First-principles data

[SCAN] Zn3SO2 in Pm, #6 (remark: doubtful: it includes the strain energy of another functional's geometry): enthalpy of mixing ΔH_mix from the R3m end members ZnO and ZnS = 102.5 meV per atom